DFT results

r2SCAN+rVV10 gives an individual Nb adatom at the Al(111) B-step with triangular microfacets (remark: this method missed its lab check on barriers; the adatom is metastable, as it's lower once it enters or rearranges the surface; it may sink or react before it hops; the adatom is partly embedded, or the surface buckles under it) an activation energy for adatom hopping along the foot of the step of 0.202 eV.